First-principles data

Task: estimate the rev-vdW-DF2 result for the band of the wag of GeH2 bonded to two Si (mixed with the twist of GeH2 bonded to two Si; one mode per cell) at the reacting site before the step Cl* + H* → HCl(g) (with both atoms from the first of two neighbouring top atoms that aren't dimerised (SiH-Cl and GeH-H); each site atom also has an outer H) on Si (001) (2×1 phase, H-capped elsewhere) (2.4 nm² supercell).
Answer: harmonic frequency 559 1/cm

Q: What does rev-vdW-DF2 give for the band of the rock of NH2 bonded to Si (mixed with the Si-N stretch of NH2 bonded to Si; motion of the slab's own bonds; 8 modes per cell) at the reacting site before the step N-H* + HfCl4 → N-HfCl3* + HCl on α-cristobalite SiO2(101) with a surface NH2 density of 4.9 nm⁻² (1.6 nm² supercell) (remark: such values missed their lab check in r2SCAN+rVV10; one of several forms of this termination)?
A: The harmonic band position averaged over modes with intensities as weights is 901 1/cm.

Task: estimate the rev-vdW-DF2 result for the band of the Si-N stretch of NH2 bonded to Si (mixed with the motion of the slab's own bonds; 3 modes per cell) at the reacting site before the step N-H* + Hf(NMe2)4 → N-Hf(NMe2)3* + HNMe2 on β-Si3N4(0001) surface terminated with 6.0 NH2 and 6.0 NH per nm² (1.5 nm² supercell) (remark: such values missed their lab check in r2SCAN+rVV10).
Answer: harmonic band position averaged over modes with intensities as weights 807 1/cm

Q: What does rev-vdW-DF2 give for the band of the O-H stretch of OH bonded to three In (one mode per cell) at the reacting site after the step O-H* + MoO2Cl2 → O-MoO2Cl* + HCl on hydroxyl-bearing (111) face of In2O3 (bixbyite structure) with 3.4 OH per nm² in bridging sites (1.8 nm² supercell) (remark: such values missed their lab check in r2SCAN+rVV10; the product may have lower forms)?
A: The harmonic frequency is 3653 1/cm.

Q: What does HSE06 at r2SCAN's lattice give for a carbon–fluorine defect pair (C_Al–F_O) in corundum (Al2O3) (charge 0, C1 symmetry, local vibrational mode: the highest of 2) (remark: its lab check passed, but had no case like this)?
A: The harmonic vibrational frequency is 1011 1/cm.

Task: estimate the PBEsol at r2SCAN's lattice result for an iron–hydrogen defect pair (Fe_Ga–H_i) in wurtzite GaN (charge 0, Cs symmetry, local vibrational mode: the 2nd highest of 4, a bend or wag of H across its bond to N).
Answer: harmonic vibrational frequency 875 1/cm

Task: estimate the ωB97X-D3(BJ) result for gaseous BiF3 (name: bismuth trifluoride).
Answer: ω_harm (mode 1 of 6, numbered by increasing wavenumber) 172 1/cm, ω_harm (mode 2 of 6, numbered by increasing wavenumber) 174 1/cm, ω_harm (mode 3 of 6, numbered by increasing wavenumber) 198 1/cm, ω_harm (mode 4 of 6, numbered by increasing wavenumber) 587 1/cm, ω_harm (mode 5 of 6, numbered by increasing wavenumber) 588 1/cm and ω_harm (mode 6 of 6, numbered by increasing wavenumber) 616 1/cm

Task: estimate the r²SCAN result for a carbon–titanium defect pair (C_Si–Ti_Si) in 4H-CSi (4H polytype, charge 0, C1 symmetry, local vibrational mode: the 3rd highest of 5 found about its light atoms, in a phonon gap) (remark: its lab check passed, but had no case like this; the defect has a further local mode, which wasn't calculated).
Answer: harmonic vibrational frequency 692 1/cm, vibrational frequency in the harmonic approximation with the defect's C labelled as ¹³C rather than ¹²C 688 1/cm and harmonic LVM frequency ω with ¹³C instead of ¹²C at one neighbour 1.69 Å from the defect C atom 686 1/cm